Calculated properties

Hf3PtS3Se5 (P3m1) by rVV10 → lowest q = 0 optical phonon frequency ν_opt (minus sign if imaginary) 16.55 cm⁻¹
Ti2Na2RbCsO6 (Amm2), +3.6% axial strain along [100] at fixed cross-section by DFT (r2SCAN) → lowest q = 0 optical phonon frequency ν_opt (minus sign if imaginary) 45.31 cm⁻¹, direction-averaged optical dielectric constant 3.292, zero-frequency electronic refractive index (directional average) 1.814